crystal; space group; case; functional; remark; result
cesium scandium manganese bromide (CsScMnBr6); P312; (11-20)-oriented surface, 13.6-Å-thick slab; HISS; -; highest spin magnetic moment among all atomic sites 4.703 Bohr magnetons
strontium zinc gallium germanide (SrZn2GaGe); Fmm2; -; MS-PBEl; -; N(E) within ~0.4 eV of EF 0.239 states/eV per atom
intermetallic Ti2NbAl5(100) slab; I4/mmm; 7.8-Å-thick slab; HISS; doubtful: it includes the strain energy of another functional's geometry; surface energy per unit area 1.9 J/m2
iron zinc germanide (Fe6ZnGe); P4/mmm; -; DFT (r2SCAN); -; "length of lattice vector a 3.640 Å; lattice constant c 7.259 Å; crystal density 8.168 g cm⁻³; mean nearest-neighbor separation 2.568 Å; average bond length from Zn to its 12 closest atoms 2.569 Å"
copper zinc aluminum selenide (Cu2ZnAlSe4); I-42m; point defect Ga(Al), on 1 of 4 sublattice sites; hybrid DFT (HSE06); -; N(E) within ~0.4 eV of EF 0.408 states/eV per atom
copper germanide (CuGe); P6_3/mmc; point defect Cu(Ge)⁰, calculated in a cell of 32 atoms; r²SCAN+SOC; -; N(E) within ~0.4 eV of EF 0.311 states/eV per atom
gallium telluride (Ga2Te5); C2/m; -; rVV10; -; volume per atom 33 Å3/atom
intermetallic YScAgCu; P4mm; point defect Cd(Cu), on 1 of 8 sublattice sites; BEEF-vdW; -; N(E) within ~0.4 eV of EF 0.959 states/eV per atom
W4Mn3Cr5Ge2Si2; Fmm2; -; hybrid DFT (HSE06); doubtful: it includes the strain energy of another functional's geometry; ΔE_mix vs. P4/mmm W2Mn4GeSi and P4/mmm W2Cr4GeSi -133.6 meV atom⁻¹
intermetallic Ni2CuAl4(11-20) slab; R3m; 4.1-Å-thick slab; r²SCAN+rVV10; doubtful: the k-mesh, or the interpolation on it, may be too coarse; N(E) within ~0.2 eV of EF 0.574 states/eV per atom
intermetallic TiCu3Zn4; P4/mmm; point defect Pd(Cu) (site 3 of 3), on 1 of 12 sublattice sites; DFT (PBEsol); -; N(E) within ~0.4 eV of EF 0.520 states/eV per atom
TiCo2Se3; P21/m; neutral Se vacancy (next to 2 Co and 2 Ti), 24-atom cell; PBEsol+DMFT; -; "largest lasting magnetic moment of any d shell in the paramagnetic regime 1.159 Bohr magnetons; largest instantaneous d-shell moment m_inst 1.700 Bohr magnetons"
intermetallic TaTi3Mo5; Cm; -; DFT (PBEsol); -; volume per atom 16 Å3/atom
intermetallic WRu4Al3(100) slab; I4/mmm; 8.5-Å-thick slab; r²SCAN+SOC; -; N(E) within ~0.2 eV of EF 0.570 states/eV per atom
FeIr6Pt; P4/mmm; -; DFT (r2SCAN); -; "N(E) within ~0.4 eV of EF 1.025 states/eV per atom; spin polarisation near the Fermi level 14.99 %; highest spin magnetic moment among all atomic sites 3.224 Bohr magnetons"
intermetallic Ta2Co; I4/mcm; point defect Sn(Co), on 1 of 8 sublattice sites; rMS-RPBEl; doubtful: it includes the strain energy of another functional's geometry; ΔE_sub 1.6 eV